Computed values

We ran HSE on the N self-interstitial adjacent to Fe at the Ga position in wurtzite gallium nitride and found that its complex binding energy ((Fe_Ga–N_i) (q = +2) from Fe_Ga (q = 0) + N_i (q = +2), energy cost of separating the pair) is 0.58 eV, its complex binding energy ((Fe_Ga–N_i) (q = +1) from Fe_Ga (q = 0) + N_i (q = +1), energy cost of separating the pair) is 0.64 eV, its complex binding energy ((Fe_Ga–N_i) (q = 0) from Fe_Ga (q = 0) + N_i (q = 0), energy cost of separating the pair) is 1.05 eV and its complex binding energy ((Fe_Ga–N_i) (q = -1) from Fe_Ga (q = 0) + N_i (q = -1), energy cost of separating the pair) is 1.05 eV.
When the (111) surface of rock-salt SnTe in Fm-3m (ending in half a plane of Te over Sn) is calculated with r²SCAN+rVV10, the outward shift δz of outer Te atoms with respect to mid-slab is 0.16 angstrom.
We ran r²SCAN with HSE06 band edges on Al at the Be position in tetragonal BeLiP in #129 (in the growth that favours it most) and found that its E_form at the VBM (q = +1) is 0.08 eV and its E_form at the VBM (q = 0) is 1.83 eV.
When orthorhombic Ti2Ag2P2S11 in #62 is calculated with HSE, the calculated electronic band gap of a single layer is 1.68 eV.
When K on Ba's site in BaGeSi3O9 in P-6c2 (in the growth that favours it most) is calculated with r²SCAN with HSE06 band edges (remark: further charges may be stable), the E_form at the VBM (q = 0) is 1.66 eV and the E_form at the VBM (q = -1) is 2.97 eV.
When SiC (6H, P63mc) is measured, the defect level below the conduction band is 0.085 eV (for P, donor) and the defect level below the conduction band is 0.135 eV (for P, donor). We ran HSE on P at the C position in 21R-silicon carbide (site 3a at 0 0 0.13) and found that its ε(+/0) − Ev is 2.67 eV and its Ec − ε(+/0) is 0.07 eV.
We ran r²SCAN on the (001) surface of SrAg2GeF8 in P2/m (ending in F over 2 Ag, from the bulk band edges) and found that its ionization energy is 5.24 eV.
When N on O's site in Sr4Hf3SnO12 in P-1 (site 2i at 0.22 0.28 0.46) is calculated with r²SCAN with HSE06 band edges, the emission FWHM at 300 K for electron capture in charge state 0 is 0.68 eV.
We ran HSE on a Li interstitial adjacent to In at the Hf position in monoclinic hafnium oxide and found that its μ_spin(q = +1) is 1 μB and its μ_spin(q = 0) is 0 μB.
When a randomly mixed alloy of Rh0.746Ni0.254 in #225 is calculated with r²SCAN, the ΔE_mix is 35.5 meV/atom, the regular-solution interaction parameter is 0.188 eV per shared site, the net spin moment ms is 0.48 μB per atom, the calculated density is 11.63 g cm⁻³ and the excess volume relative to Vegard's law is 1.9 %.
We ran r²SCAN on a dilute Mn solute in LuPt2Si in Pnma (remark: it replaces Lu) and found that its enthalpy of solution at saturation is 0.35 eV, its volume change ΔV is -5.1 Å³ per solute atom and its magnetic moment of the solute atom is 4.3 μB.
When a monoclinic InCuTeS(0 1 0) slab in #9 (InTe termination above S, from the bulk band edges) is calculated with r²SCAN+rVV10, the ionization energy is 4.95 eV.
We ran r²SCAN with HSE06 band edges on the Na vacancy in cubic Ba4NaSb3O12 in #229 (in the growth that favours it most) (remark: further charges may be stable) and found that its E_form at the VBM (q = +1) is 2.40 eV, its E_form at the VBM (q = 0) is 2.08 eV and its E_form at the VBM (q = -1) is 2.76 eV.
We ran r²SCAN on a tetragonal Pd5MgSc4(1 1 0) slab in #123 (Pd5MgSc4 termination above Pd5MgSc4) and found that its half the trace of the surface stress tensor (tensile positive) is 1.5 N/m.
We ran r²SCAN on a randomly mixed alloy of Cu0.5Co1.5MnSn in #225 and found that its avg. NN spacing (Co–Mn) is 2.60 angstrom, its avg. NN spacing (Co–Sn) is 2.61 angstrom, its avg. NN spacing (Cu–Mn) is 2.65 angstrom and its avg. NN spacing (Cu–Sn) is 2.64 angstrom.
When a tetragonal AgBa2TeO6(1 0 1) slab in #87 (Ag termination above O, from the bulk band edges) is calculated with HSE, the EA is 3.42 eV.